Simulation summary

Formula & Space group & System & Theory & Remark & Result \\
\hline
Ag2B2SeTe3 & C2 & - & DFT-HSE06 & - & theoretical minimum direct band gap 1.787 eV \\
Sr2CdSb2 & #36 & - & DFT-PBEsol & - & highest phonon frequency at q = 0 for the cell used in the calculation 154.1 cm-1 \\
La2Br4ICl & #38 & at 2 GPa & MVS & - & theoretical minimum direct band gap 2.963 eV \\
In2Te5 & #12 & - & HSE06+D3(BJ) & without LO-TO splitting & ω_max(Γ) 211 cm-1 \\
Cd4Pt2InAl & #187 & - & r2SCAN+SOC & - & N(E) within ~0.2 eV of E_F 0.209 states/eV per atom \\
PdPtSb & F-43m & - & mBEEF & - & heat of formation -0.4 eV/atom \\
WRu3N4 & #156 & - & PET-OMat-S (machine-learned potential) & - & frequency of the lowest Γ-point optical mode (negative values denote imaginary frequencies) 80.39 cm-1 \\
SrAgIn & Imm2 & -0.75% biaxial strain in the (001) plane & DFT-PBEsol & - & N(E) within ~0.2 eV of E_F 0.571 states/eV per atom; strain energy 0.696 meV atom⁻¹; half-trace of the in-plane stress tensor (compression negative) -0.522 GPa \\
BaMnRhP2 & #119 & - & DFT-r2SCAN & without LO-TO splitting & ω_max(Γ) 397 cm-1 \\
Ca6GeO8 & #225 & - & PET-OMat-S+D3(BJ) (machine-learned potential) & - & volume 14 A^3/atom \\
Li4CdN2 & R-3m & - & DFT-HSE06 & doubtful: it includes the strain energy of another functional's geometry & heat of formation -0.3 eV/atom \\
GaBAs2 & #160 & - & AM05 & without LO-TO splitting & ω_max(Γ) 641 cm-1 \\